Simulation summary

AlLiSi₃ [No. 62] | r2SCAN | bulk elastic modulus: 75 GPa
Mg3GeSb4(BF4)4F18 [R-3] | DD-r2SCANH with spin-orbit coupling | calculated energy gap: 9.4 eV
IrRhAg₂O₄ [No. 162], temperature: 300, grain: 50 | Boltzmann equation in PET-MAD, on a structure that the potential relaxed and DFT didn't | mean LTC at 300 K (phonon Boltzmann equation, machine-learned force field): 26.45 W/m-K | lattice thermal conductivity along the most conductive direction at 300 K from the Boltzmann transport equation with a machine-learned potential: 30.51 W/m-K | LTC in the most thermally resistive direction at 300 K from the phonon Boltzmann equation with MLIP force constants: 18.34 W/m-K | ratio of largest to smallest principal lattice thermal conductivity at 300 K from the phonon Boltzmann equation with a machine-learnt potential: 1.66 | orientation-averaged phonon thermal conductivity at 300 K excluding phonon-isotope scattering (BTE with MLIP force constants): 26.81 W/m-K | average fractional linewidth Γ/ω at T = 300 K from the phonon BTE with an ML potential: 1.88 %
Cr₇Ag₃O₁₂ [No. 193] | r2SCAN+U (remark: the magnetic order is undecided) | total magnetic moment per atom: 0.0 Bohr magnetons per atom
In₂RhNi [No. 225] | PBEsol | density ρ: 10.35 g/cm^3 | E_compound − E_competing phases: 74 meV per atom | density of states at the Fermi energy: 0.61 per eV per atom
ZrBr₂ [No. 194], carriers: holes | PBEsol, with HSE06's band energies | hole mobility μ_h along the most favorable axis, calculated with full matrix elements: 1400 cm²/(V s) | μ_h (basal plane): 1400 cm²/(V s) | c-axis hole mobility (tetragonal, trigonal or hexagonal crystal): 240 cm²/(V s) | weighted hole mobility μ(m*_DOS/m_e)^(3/2): 1200 cm²/(V s) | hole momentum relaxation time: 340 fs | thermopower magnitude at a hole density of 10¹⁸ cm⁻³ from the same model: 460 μV/K
AlGa₂Ni₂ [No. 164] | r2SCAN | formation energy from the elements: -0.5 eV per atom
Cu₄SrAs₃ [No. 123] | r2SCAN | bulk elastic modulus: 88 GPa
Al₂Cu₂Te₃Se [No. 42] | r2SCAN+rVV10 | formation energy from the elements: -0.5 eV per atom
Al₂O₃ [No. 12], temperature: 300 | Boltzmann equation in PET-MAD, on a structure that the potential relaxed and DFT didn't | mean LTC at 300 K (phonon Boltzmann equation, machine-learned force field): 36.19 W/m-K | lattice thermal conductivity along the most conductive direction at 300 K from the Boltzmann transport equation with a machine-learned potential: 45.49 W/m-K | LTC in the most thermally resistive direction at 300 K from the phonon Boltzmann equation with MLIP force constants: 25.71 W/m-K | ratio of largest to smallest principal lattice thermal conductivity at 300 K from the phonon Boltzmann equation with a machine-learnt potential: 1.77 | orientation-averaged phonon thermal conductivity at 300 K excluding phonon-isotope scattering (BTE with MLIP force constants): 36.26 W/m-K | average fractional linewidth Γ/ω at T = 300 K from the phonon BTE with an ML potential: 0.73 % [observed: Al2O3 (alumina): thermal conductivity = 36 W/(m K) (ceramic, 300 K)]
Ni₆SiO₈ [No. 225] | HSE06 | maximum magnetic moment on an individual atom: 1.68 μB | magnetic polarization J: 0.00 T | magnetic energy difference ΔE = E_other − E_FM (lowest-energy other order): -93 meV per magnetic atom
ZrN₂ [No. 140] | r2SCAN | total magnetic moment per atom: 0.0 Bohr magnetons per atom
ZnCdTeBr₂ [No. 44] | r2SCAN | shear modulus: 8 GPa | elastic modulus (E): 20 GPa
ordered GeSe₀.₇₅S₀.₂₅ [No. 160] | r2SCAN+rVV10 | formation energy from the elements: -0.2 eV per atom
Nb₂MgO₄ [No. 51] | r2SCAN+rVV10 | density ρ: 5.92 g/cm^3 | E_compound − E_competing phases: 19 meV per atom | E_coh: 6.60 eV per atom
IrNiO₃ [No. 148] | r2SCAN | formation energy from the elements: -0.9 eV per atom
TiAl₂ZnN₄ [No. 31] | r2SCAN | shear modulus: 91 GPa | elastic modulus (E): 235 GPa
SnBe₂GeAs₄ [No. 82], temperature: 300 | Boltzmann equation in PET-MAD, on a structure that the potential relaxed and DFT didn't | mean LTC at 300 K (phonon Boltzmann equation, machine-learned force field): 27.95 W/m-K | lattice thermal conductivity along the most conductive direction at 300 K from the Boltzmann transport equation with a machine-learned potential: 29.34 W/m-K | LTC in the most thermally resistive direction at 300 K from the phonon Boltzmann equation with MLIP force constants: 25.17 W/m-K | ratio of largest to smallest principal lattice thermal conductivity at 300 K from the phonon Boltzmann equation with a machine-learnt potential: 1.17 | orientation-averaged phonon thermal conductivity at 300 K excluding phonon-isotope scattering (BTE with MLIP force constants): 29.56 W/m-K | average fractional linewidth Γ/ω at T = 300 K from the phonon BTE with an ML potential: 0.33 %
Cu3PdO4 [Cmmm] | r2SCAN+U (remark: the magnetic order is undecided) | maximum magnetic moment on an individual atom: 0.67 μB | magnetic polarization J: 0.00 T | magnetic energy difference ΔE = E_other − E_FM (lowest-energy other order): -23 meV per magnetic atom
AgHgCdInS4 [I-4], (100) surface | r2SCAN+rVV10 | surface energy σ: 0.8 J/m2
Ti4C3O [R-3m] | r2SCAN | total magnetic moment per atom: 0.0 Bohr magnetons per atom
ordered Hf₀.₇₅Ti₀.₂₅ [No. 187] | r2SCAN | mean atomic volume: 21 A^3/atom
SnBeTe₂ [No. 122] | HSE06+D3 | mean atomic volume: 27 A^3/atom
IrPS [No. 198], (100) facet | r2SCAN+rVV10 | surface energy σ: 2.0 J/m2
K₂CsP [No. 186], (101̄1) facet | r2SCAN+rVV10 (remark: may be polar) | surface energy σ: 0.3 J/m2
W₃Gd₃LiSiO₁₆ [No. 81] | r2SCAN (remark: the magnetic order is undecided) | total magnetic moment per atom: 0.3 Bohr magnetons per atom
PtTe5 [C2/m] | r2SCAN+rVV10 | formation energy from the elements: -0.1 eV per atom
AuNa₂P [No. 63], temperature: 600, bands: hse06, doping: 19 | Boltzmann transport at a constant relaxation time (r2SCAN's bands fitted to HSE06's, with spin-orbit coupling) | Seebeck coefficient at 600 K and a hole concentration of 10¹⁹ cm⁻³ in the constant relaxation time approximation: 393 μV/K | conductivity mass of holes (p = 10¹⁹ cm⁻³, T = 600 K): 0.77 m_e | complexity factor at 600 K under 10¹⁹ cm⁻³ hole doping: 1.6 | (S²σ)_max for hole doping (CRTA, τ = 10 fs, T = 600 K): 35.2 μW/(cm K²) | p-type PF_max (best axis, 600 K, τ = 10 fs): 73.3 μW/(cm K²) | p-type power factor anisotropy at 600 K (best-axis peak over worst-axis value at the same doping): 12.4
CuTiB [No. 63] | r2SCAN | mean atomic volume: 11 A^3/atom
Ir₄VNbTa₂Ge₄ [No. 121] | r2SCAN | calculated energy gap: 0.7 eV
Al₂Mg₃BaSi₂O₁₀F₂ [No. 5] | HSE06 | calculated minimum vertical gap between the valence and conduction bands: 6.98 eV | density ρ: 3.51 g/cm^3 | E_compound − E_competing phases: -22 meV per atom
ZnMg₂O₃ [No. 71], (001) facet | r2SCAN | surface energy σ: 1.0 J/m2